Computed values

Mg$_{5}$Zn(110) slab [No. 123], 11.2 Å film by r2SCAN-L => density of states within about 0.2 eV of the Fermi level 0.501 states/eV per atom